We ran r²SCAN on Zn-site Nb in rock-salt OZn (substituted fraction x = 1/16) (remark: doubtful: the moment doesn't fit the electron count, so bands are partly filled on this k-mesh) and found that its total spin moment per cell is 2.038 μ_B and its highest spin moment of any atom is 1.372 μ_B.
We ran HSE on the Ba$_3$LaO$_4$ (100) surface [I4/mmm, #139] (10.7 Å slab) and found that its calculated E$_{gap}$ is 0.00 eV.
We ran r²SCAN on a neutral Ni-on-Nb antisite defect (14-fold site) in Nb$_3$Ni$_2$ [I4/mmm, #139] (supercell size: 25 atoms, chemical potential limit: Nb-rich) and found that its formation energy E$_f$ is 0.46 eV.
We ran LDA on Ru-site Ir in Ga$_2$RuSc$_4$Zn [R-3m, #166] (substituted fraction x = 1/4) and found that its density of states N(E) averaged over approximately E$_F$ ± 0.4 eV is 0.503 states/eV per atom.